{"compound": "Ti₆IrAg", "space_group": "Pm3̄", "method": "MACE-MPA-0 (machine-learned potential)", "lowest zone-centre optic mode frequency (negative when imaginary) [1/cm]": 64.80}
{"compound": "AlVO4", "space_group": "P-421m", "method": "SevenNet-0 (machine-learned potential)", "lowest zone-centre optic mode frequency (negative when imaginary) [1/cm]": -119.3}
{"compound": "LiRhSc₂", "space_group": "Fm3̄m", "method": "WC", "lowest zone-centre optic mode frequency (negative when imaginary) [1/cm]": 150.9}
{"compound": "In₂Ga₂N₃As", "space_group": "Pm", "method": "GFN1-xTB (tight binding)", "lowest zone-centre optic mode frequency (negative when imaginary) [1/cm]": 37.37}
{"compound": "MgAg₂In", "space_group": "Fm3̄m", "system": "constrained to the MgAg₂Cd lattice", "method": "vdW-DF-C09", "lowest zone-centre optic mode frequency (negative when imaginary) [1/cm]": 103.1}
{"compound": "rhombohedral Sb", "space_group": "R-3m", "system": "+0.75% uniaxial strain along [0001]", "method": "PET-OMat-S (machine-learned potential)", "lowest zone-centre optic mode frequency (negative when imaginary) [1/cm]": 117.4}
{"compound": "In₂AlP₂Sb", "space_group": "I4̄m2", "system": "biaxially strained by +0.75% in the (001) plane", "method": "PET-MAD-S 1.6 (machine-learned potential)", "lowest zone-centre optic mode frequency (negative when imaginary) [1/cm]": 49.23}
{"compound": "RhCoCuAl", "space_group": "F4̄3m", "method": "MACE-MPA-0 (machine-learned potential)", "lowest zone-centre optic mode frequency (negative when imaginary) [1/cm]": 173.7}
{"compound": "strontium diazenide", "space_group": "I4/mmm", "system": "constrained to the CaN₂ lattice", "method": "PBEsol", "lowest zone-centre optic mode frequency (negative when imaginary) [1/cm]": 339.7}
{"compound": "ordered Ge₀.₇₅Si₀.₂₅", "space_group": "P6̄m2", "system": "+1% strain applied along the [0001] axis", "method": "GFN1-xTB (tight binding)", "lowest zone-centre optic mode frequency (negative when imaginary) [1/cm]": 44.40}
{"compound": "Pd₃Fe", "space_group": "C2/m", "method": "MACE-MPA-0 (machine-learned potential)", "lowest zone-centre optic mode frequency (negative when imaginary) [1/cm]": 94.08}
{"compound": "LiAg₂Al", "space_group": "P4/mmm", "system": "+1.5% (001) biaxial strain, out-of-plane dimension fixed", "method": "BLYP", "lowest zone-centre optic mode frequency (negative when imaginary) [1/cm]": 59.15}